First-principles data

crystal  space group  case  method  remark  result  measured
Ta3Tl  P4/mmm  at a pressure of 3 GPa  GW (G0W0@PBEsol)  -  near-Fermi-level density of states (DOS, window half-width ≈ 0.2 eV) 0.494 states/eV per atom; mean Fermi speed 3.979 10⁵ m/s  -
Mo3W2Al  P4/mmm  -  r2SCAN+SOC  -  near-Fermi-level density of states (DOS, window half-width ≈ 0.2 eV) 0.911 states/eV per atom  -
InAlPSb  R3m  biaxially strained by -3.6% in the (0001) plane  r²SCAN  -  near-Fermi-level density of states (DOS, window half-width ≈ 0.2 eV) 0.113 states/eV per atom; elastic strain energy 27.93 meV atom⁻¹; avg. in-plane stress (+ = tension) -4.564 GPa  -
Y3AuAl3Si2  P-62m  -  HSE  -  near-Fermi-level density of states (DOS, window half-width ≈ 0.2 eV) 0.419 states/eV per atom; G_Hill 55.02 GPa; Hill Young's modulus EH 137.9 GPa; single-crystal elastic constant C11 141.5 GPa; single-crystal elastic constant C12 71.50 GPa; single-crystal elastic constant C13 57.25 GPa  -
H-phase Ti2AlN  -  under uniaxial strain of +2% in the [1-100] direction  HISS  -  near-Fermi-level density of states (DOS, window half-width ≈ 0.2 eV) 0.337 states/eV per atom; elastic strain energy 5.438 meV atom⁻¹; uniaxial stress σ (positive in tension) 6.651 GPa  -
PtB3  P-6m2  -  r2SCAN+SOC  -  near-Fermi-level density of states (DOS, window half-width ≈ 0.2 eV) 0.287 states/eV per atom; mean Fermi speed 5.824 10⁵ m/s  -
IrAl2  Immm  -  HSE  -  near-Fermi-level density of states (DOS, window half-width ≈ 0.2 eV) 0.135 states/eV per atom  -
In4BiSb3  I4mm  at a pressure of 0.5 GPa  GGA-PBEsol  doubtful: it relaxed to a cell whose proportions differ from the given one's by over 8%  near-Fermi-level density of states (DOS, window half-width ≈ 0.2 eV) 0.290 states/eV per atom  -
WAlO4  Cmmm  biaxially strained by +2.4% in the (010) plane  r²SCAN  -  near-Fermi-level density of states (DOS, window half-width ≈ 0.2 eV) 0.165 states/eV per atom; elastic strain energy 20.43 meV atom⁻¹; avg. in-plane stress (+ = tension) 13.10 GPa  -
TaAuCo  P63/mmc  -  r²SCAN  doubtful  near-Fermi-level density of states (DOS, window half-width ≈ 0.2 eV) 0.753 states/eV per atom  -
BaPdSiGe2  I4mm  biaxially strained by +1% in the (100) plane  r²SCAN  -  near-Fermi-level density of states (DOS, window half-width ≈ 0.2 eV) 0.381 states/eV per atom; elastic strain energy 1.621 meV atom⁻¹; avg. in-plane stress (+ = tension) 1.189 GPa  -
Sc4BS3  Cmmm  -  GGA-PBEsol  -  near-Fermi-level density of states (DOS, window half-width ≈ 0.2 eV) 0.278 states/eV per atom; G_Hill 74.28 GPa; Hill Young's modulus EH 181.0 GPa; Poisson's ratio (Hill) 0.218; longitudinal wave speed cL in a polycrystal 7.563 km s⁻¹; polycrystalline transverse sound velocity 4.540 km s⁻¹  -
Sr2Fe2OSe2F2  I4/mmm  -  LDA  -  near-Fermi-level density of states (DOS, window half-width ≈ 0.2 eV) 0.462 states/eV per atom; spin polarization P close to the Fermi level -71.77 %; largest atomic spin magnetic moment 3.466 μ_B  -
Ca2Al3Ge  P-6m2  -  TASK  -  near-Fermi-level density of states (DOS, window half-width ≈ 0.2 eV) 0.343 states/eV per atom  -
Au5Ni  P4/mmm  -  LDA  -  near-Fermi-level density of states (DOS, window half-width ≈ 0.2 eV) 0.432 states/eV per atom  -
Au2CrO2  P-3m1  -  WC  doubtful  near-Fermi-level density of states (DOS, window half-width ≈ 0.2 eV) 0.475 states/eV per atom  -
Ta3Ru  Immm  -  rev-vdW-DF2  -  near-Fermi-level density of states (DOS, window half-width ≈ 0.2 eV) 0.554 states/eV per atom; mean Fermi speed 5.055 10⁵ m/s; energy relative to the P4/mmm phase 26.37 meV atom⁻¹  -
Ti2MoGa  P4/mmm  -  r²SCAN  -  near-Fermi-level density of states (DOS, window half-width ≈ 0.2 eV) 0.608 states/eV per atom; mean Fermi speed 3.849 10⁵ m/s; G_Hill 60.83 GPa; Hill Young's modulus EH 160.9 GPa; single-crystal elastic constant C11 244.7 GPa; single-crystal elastic constant C12 118.5 GPa  -
MnNbAl  P63/mmc  -  HSEsol  doubtful  near-Fermi-level density of states (DOS, window half-width ≈ 0.2 eV) 0.485 states/eV per atom  -
Nb4InSiC2  P-6m2  on the lattice of Nb4InGaC2  WC  -  near-Fermi-level density of states (DOS, window half-width ≈ 0.2 eV) 0.477 states/eV per atom  -
Cu2ZrP2  P-3m1  under uniaxial strain of +1.5% in the [0001] direction  LDA  -  near-Fermi-level density of states (DOS, window half-width ≈ 0.2 eV) 0.149 states/eV per atom; elastic strain energy 2.151 meV atom⁻¹; uniaxial stress σ (positive in tension) 2.976 GPa  -
RuZn2Ga  P63/mmc  -  r2SCAN+SOC  -  near-Fermi-level density of states (DOS, window half-width ≈ 0.2 eV) 0.425 states/eV per atom  -
Zr2MoPd  P4/mmm  using the Ta2MoPd cell parameters  r²SCAN  -  near-Fermi-level density of states (DOS, window half-width ≈ 0.2 eV) 0.545 states/eV per atom; mean Fermi speed 3.860 10⁵ m/s; intraband plasma frequency ωp (isotropic average) 4.461 eV; ħω_p,ab 4.422 eV; c-axis Drude plasma frequency 4.539 eV; ρ × λ (directional average) 13.38 10⁻¹⁶ Ω m²  -
Ta5Rh  P4/mmm  -  HSE  -  near-Fermi-level density of states (DOS, window half-width ≈ 0.2 eV) 0.624 states/eV per atom; G_Hill 69.61 GPa; Hill Young's modulus EH 189.2 GPa; single-crystal elastic constant C11 289.4 GPa; single-crystal elastic constant C12 215.5 GPa; single-crystal elastic constant C13 177.1 GPa  -
AuCu2In  P4/mmm  -  LDA  -  near-Fermi-level density of states (DOS, window half-width ≈ 0.2 eV) 0.280 states/eV per atom  -
Ag2In2Se3S  Pm  -  OFR2  -  near-Fermi-level density of states (DOS, window half-width ≈ 0.2 eV) 0.051 states/eV per atom  -
Mg4AuSn  I422  -  rMGGAC  -  near-Fermi-level density of states (DOS, window half-width ≈ 0.2 eV) 0.380 states/eV per atom  -
MnGaGe  P4/nmm  +2.25% shear strain between [110] and [001]  GAM  -  near-Fermi-level density of states (DOS, window half-width ≈ 0.2 eV) 0.558 states/eV per atom; spin polarization P close to the Fermi level -25.78 %; largest atomic spin magnetic moment 3.286 μ_B; elastic strain energy 1.522 meV atom⁻¹; shear stress 1.312 GPa  unstrained MnGaGe (Cu2Sb type, P4/nmm): ordered moment = 1.66 μB (for Mn, M(I) site)
HfNb3C4  Pm-3m  -  GGA-PBEsol  -  near-Fermi-level density of states (DOS, window half-width ≈ 0.2 eV) 0.313 states/eV per atom  -
ZrNbSb  I4/mmm  -  GGA-PBEsol  -  near-Fermi-level density of states (DOS, window half-width ≈ 0.2 eV) 0.570 states/eV per atom  -
TaNiSi4  R-3m  -  r2SCAN+rVV10  -  near-Fermi-level density of states (DOS, window half-width ≈ 0.2 eV) 0.409 states/eV per atom  -
MnCuF6  R-3  -  r²SCAN  not the ground state  near-Fermi-level density of states (DOS, window half-width ≈ 0.2 eV) 0.456 states/eV per atom; spin polarization P close to the Fermi level -100 %; largest atomic spin magnetic moment 2.538 μ_B  -